Computed values

At the r2SCAN level, a Zn atom (bonded to 4 O; 2.58 Å from the defect) at interstitial H (charge -1; as a hydroxyl; nearest metals Zn at 2.2 Å, Zn at 2.4 Å, Zn at 2.4 Å, Zn at 2.5 Å and Zn at 2.6 Å) in amorphous Ga-Zn oxide (Ga:Zn = 1:2) (remark: not checked against measurements; a learned potential made the glass; metals trap two of the electrons, and in HSE06 such forms are almost never as stable as charge +1; includes a lasting rearrangement of the glass; without the cell's charged background, about 0.2 eV higher per unit of positive charge; with the core hole its sign may differ) shows a Zn 1s binding energy shift without final-state effects, relative to the Zn average in the defect-free film of -0.25 eV and a ΔEB(Zn 1s, initial state) with respect to the same site in the defect-free cell of -0.08 eV.

According to r2SCAN, a Zn atom (bonded to 5 O; 3.65 Å from the defect) at interstitial H (charge -1; as H on metal; nearest metals Zn at 1.7 Å, Zn at 1.8 Å, Zn at 2.9 Å, Zn at 2.9 Å and In at 3.1 Å) in amorphous indium gallium zinc oxide with an atomic ratio of In:Ga:Zn = 5:1:6 (remark: not checked against measurements; a learned potential made the glass; usually not the lowest form at this charge; without the cell's charged background, about 0.2 eV higher per unit of positive charge; with the core hole its sign may differ) has a Zn 1s binding energy shift without final-state effects, relative to the Zn average in the defect-free film of -0.09 eV and a ΔEB(Zn 1s, initial state) with respect to the same site in the defect-free cell of 0.05 eV.

At the r2SCAN level, a Zn atom (bonded to 4 O; 3.63 Å from the defect) at interstitial H (charge -1; as H on metal; nearest metals In at 1.8 Å, In at 2.0 Å, Zn at 2.5 Å, Zn at 2.7 Å and In at 2.9 Å) in amorphous indium gallium zinc oxide with an atomic ratio of In:Ga:Zn = 5:1:3 (remark: not checked against measurements; a learned potential made the glass; usually not the lowest form at this charge; without the cell's charged background, about 0.2 eV higher per unit of positive charge; with the core hole its sign may differ) shows a Zn 1s binding energy shift without final-state effects, relative to the Zn average in the defect-free film of 0.25 eV and a ΔEB(Zn 1s, initial state) with respect to the same site in the defect-free cell of 0.08 eV.

At the r2SCAN level, a Zn atom (bonded to 4 O; 3.44 Å from the defect) at interstitial H (charge -1; as H on metal; nearest metals Zn at 1.7 Å, Zn at 1.8 Å, Zn at 2.8 Å, Zn at 3.3 Å and Zn at 3.4 Å) in amorphous gallium zinc oxide with an atomic Ga:Zn ratio of 1:5 (remark: not checked against measurements; a learned potential made the glass; usually not the lowest form at this charge; without the cell's charged background, about 0.2 eV higher per unit of positive charge; with the core hole its sign may differ) shows a Zn 1s binding energy shift without final-state effects, relative to the Zn average in the defect-free film of 0.04 eV and a ΔEB(Zn 1s, initial state) with respect to the same site in the defect-free cell of -0.10 eV.

According to r2SCAN, a Zn atom (bonded to 4 O; 3.43 Å from the defect) at interstitial H (charge -1; as H on metal; nearest metals Zn at 1.7 Å, In at 1.9 Å, Zn at 2.9 Å, Zn at 3.3 Å and Zn at 3.4 Å) in amorphous indium zinc oxide with an atomic In:Zn ratio of 1:1 (remark: not checked against measurements; a learned potential made the glass; usually not the lowest form at this charge; includes a lasting rearrangement of the glass; without the cell's charged background, about 0.2 eV higher per unit of positive charge; with the core hole its sign may differ) has a Zn 1s binding energy shift without final-state effects, relative to the Zn average in the defect-free film of -0.16 eV and a ΔEB(Zn 1s, initial state) with respect to the same site in the defect-free cell of 0.08 eV.

According to r2SCAN, a Zn atom (bonded to 4 O; to 5 O without the defect; 3.43 Å from the defect) at an O vacancy holding one H (charge +1; as H on metal; the missing O was bonded to 2 In and 1 Zn; nearest metals Zn at 2.0 Å, In at 2.1 Å, In at 2.5 Å, Zn at 2.8 Å and Zn at 3.2 Å) in amorphous indium zinc oxide with an atomic In:Zn ratio of 1:5 (remark: not checked against measurements; a learned potential made the glass; without the cell's charged background, about 0.2 eV higher per unit of positive charge; with the core hole its sign may differ) has a Zn 1s binding energy shift without final-state effects, relative to the Zn average in the defect-free film of -0.42 eV and a ΔEB(Zn 1s, initial state) with respect to the same site in the defect-free cell of 0.07 eV.

According to r2SCAN, a Zn atom (bonded to 5 O; 2.46 Å from the defect) at two interstitial H from a split H2 (charge 0; as one H on metal and a hydroxyl; the metals nearest to either H are Zn at 1.6 Å, Ga at 2.4 Å, Zn at 2.5 Å, Ga at 2.6 Å and Zn at 2.7 Å) in underdense amorphous InGaZnO4 of density 5.53 g/cm³ (remark: not checked against measurements; a learned potential made the glass; with the core hole its sign may differ) has a Zn 1s binding energy shift without final-state effects, relative to the Zn average in the defect-free film of 0.08 eV and a ΔEB(Zn 1s, initial state) with respect to the same site in the defect-free cell of 0.39 eV.

At the r2SCAN level, a Zn atom (bonded to 4 O; 3.60 Å from the defect) at interstitial H (charge -1; as a hydroxyl; nearest metals Zn at 2.1 Å, Zn at 2.4 Å, In at 2.7 Å, In at 2.8 Å and In at 2.9 Å) in amorphous indium zinc oxide with an atomic In:Zn ratio of 2:1 (remark: not checked against measurements; a learned potential made the glass; it may ionize in a larger cell; metals trap two of the electrons, and in HSE06 such forms are almost never as stable as charge +1; without the cell's charged background, about 0.2 eV higher per unit of positive charge; with the core hole its sign may differ) shows a Zn 1s binding energy shift without final-state effects, relative to the Zn average in the defect-free film of 0.06 eV and a ΔEB(Zn 1s, initial state) with respect to the same site in the defect-free cell of 0.08 eV.

According to r2SCAN, a Zn atom (bonded to 5 O; 3.28 Å from the defect) at interstitial H (charge -1; as H on metal; nearest metals Ga at 1.6 Å, Ga at 2.5 Å, Zn at 2.7 Å, Ga at 2.8 Å and Zn at 3.0 Å) in amorphous gallium zinc oxide with an atomic Ga:Zn ratio of 1:1 (remark: not checked against measurements; a learned potential made the glass; usually not the lowest form at this charge; includes a lasting rearrangement of the glass; without the cell's charged background, about 0.2 eV higher per unit of positive charge; with the core hole its sign may differ) has a Zn 1s binding energy shift without final-state effects, relative to the Zn average in the defect-free film of -0.01 eV and a ΔEB(Zn 1s, initial state) with respect to the same site in the defect-free cell of 0.03 eV.

According to r2SCAN, a Zn atom (bonded to 4 O; 2.49 Å from the defect) at interstitial H (charge -1; as a hydroxyl; nearest metals Zn at 2.3 Å, Zn at 2.4 Å, In at 2.4 Å, Zn at 2.5 Å and Ga at 3.3 Å) in amorphous indium gallium zinc oxide with an atomic ratio of In:Ga:Zn = 2:1:2 (remark: not checked against measurements; a learned potential made the glass; it may ionize in a larger cell; metals trap two of the electrons, and in HSE06 such forms are almost never as stable as charge +1; without the cell's charged background, about 0.2 eV higher per unit of positive charge; with the core hole its sign may differ) has a Zn 1s binding energy shift without final-state effects, relative to the Zn average in the defect-free film of -0.05 eV and a ΔEB(Zn 1s, initial state) with respect to the same site in the defect-free cell of 0.01 eV.

At the r2SCAN level, a Zn atom (bonded to 4 O; 2.95 Å from the defect) at an O vacancy (charge +2; the missing O was bonded to 1 In and 4 Zn; nearest metals Zn at 2.0 Å, Zn at 2.1 Å, Zn at 2.3 Å, In at 2.4 Å and Zn at 3.0 Å) in amorphous indium zinc oxide with an atomic In:Zn ratio of 1:3 (remark: not checked against measurements; a learned potential made the glass; includes a lasting rearrangement of the glass; without the cell's charged background, about 0.2 eV higher per unit of positive charge; with the core hole its sign may differ) shows a Zn 1s binding energy shift without final-state effects, relative to the Zn average in the defect-free film of 0.21 eV and a ΔEB(Zn 1s, initial state) with respect to the same site in the defect-free cell of -0.12 eV.

According to r2SCAN, a Zn atom (bonded to 4 O; 2.95 Å from the defect) at an O vacancy (charge +2; the missing O was bonded to 2 In and 1 Zn; nearest metals Zn at 2.2 Å, In at 2.6 Å, In at 2.6 Å, Zn at 2.9 Å and In at 3.1 Å) in amorphous indium gallium zinc oxide with an atomic ratio of In:Ga:Zn = 3:1:2 (remark: not checked against measurements; a learned potential made the glass; without the cell's charged background, about 0.2 eV higher per unit of positive charge; with the core hole its sign may differ) has a Zn 1s binding energy shift without final-state effects, relative to the Zn average in the defect-free film of 0.33 eV and a ΔEB(Zn 1s, initial state) with respect to the same site in the defect-free cell of 0.18 eV.

At the r2SCAN level, a Zn atom (bonded to 4 O; 2.75 Å from the defect) at an O vacancy (charge +2; the missing O was bonded to 1 In and 3 Zn; nearest metals Zn at 2.3 Å, In at 2.4 Å, Zn at 2.8 Å, Zn at 2.9 Å and Zn at 3.0 Å) in amorphous indium zinc oxide with an atomic In:Zn ratio of 1:2 (remark: not checked against measurements; a learned potential made the glass; without the cell's charged background, about 0.2 eV higher per unit of positive charge; with the core hole its sign may differ) shows a Zn 1s binding energy shift without final-state effects, relative to the Zn average in the defect-free film of 0.53 eV and a ΔEB(Zn 1s, initial state) with respect to the same site in the defect-free cell of 0.37 eV.

According to r2SCAN, a Zn atom (bonded to 4 O; 2.48 Å from the defect) at interstitial H (charge -1; as H on metal; nearest metals In at 1.8 Å, Zn at 2.4 Å, Zn at 2.5 Å, In at 2.8 Å and Zn at 3.0 Å) in amorphous indium gallium zinc oxide with an atomic ratio of In:Ga:Zn = 2:1:3 (remark: not checked against measurements; a learned potential made the glass; usually not the lowest form at this charge; without the cell's charged background, about 0.2 eV higher per unit of positive charge; with the core hole its sign may differ) has a Zn 1s binding energy shift without final-state effects, relative to the Zn average in the defect-free film of 0.08 eV and a ΔEB(Zn 1s, initial state) with respect to the same site in the defect-free cell of -0.06 eV.

At the r2SCAN level, a Zn atom (bonded to 4 O; 3.70 Å from the defect) at interstitial H (charge +1; as a hydroxyl; nearest metals Ga at 2.5 Å, Zn at 2.6 Å, In at 3.0 Å, Zn at 3.0 Å and Zn at 3.1 Å) in amorphous indium gallium zinc oxide with an atomic ratio of In:Ga:Zn = 1:3:6 (remark: not checked against measurements; a learned potential made the glass; without the cell's charged background, about 0.2 eV higher per unit of positive charge; with the core hole its sign may differ) shows a Zn 1s binding energy shift without final-state effects, relative to the Zn average in the defect-free film of -0.17 eV and a ΔEB(Zn 1s, initial state) with respect to the same site in the defect-free cell of 0.06 eV.

At the r2SCAN level, a Zn atom (neighbours O at 1.96, 1.98 and 2.03 Å; H at 1.73 Å; nearest metal Ga at 2.75 Å; 1.73 Å from the defect) at interstitial H (charge -1; as H on metal; nearest metals Zn at 1.7 Å, In at 2.0 Å, In at 2.8 Å, Zn at 3.1 Å and Ga at 3.4 Å) in amorphous indium gallium zinc oxide with an atomic ratio of In:Ga:Zn = 1:1:2 (remark: not checked against measurements; a learned potential made the glass; usually not the lowest form at this charge; without the cell's charged background, about 0.2 eV higher per unit of positive charge; with the core hole its sign may differ) shows a Zn 1s binding energy shift without final-state effects, relative to the Zn average in the defect-free film of 0.23 eV and a ΔEB(Zn 1s, initial state) with respect to the same site in the defect-free cell of 0.09 eV.